Simulation summary

schreibersite (triiron phosphide) by PBE+U -> m_spin(Fe) 2.89 μ_B; vs experiment: ordered moment 1.25 μB (Fe3P type, for Fe, Fe(III) site, neutron diffraction)
Fe2TiO4 (Imma) by r2SCAN -> m_spin(Fe) 3.57 μ_B; vs experiment: Fe2TiO4 (phase not stated): ordered moment 4.2 μB (for Fe, 4.2 K)
ilmenite FeTiO3 (R-3) by optB86b-vdW -> m_spin(Fe) 3.35 μ_B; vs experiment: ordered moment 4 μB (ilmenite, for Fe)
cubic ferrous disulfide by optB86b-vdW -> m_spin(Fe) 0.00 μ_B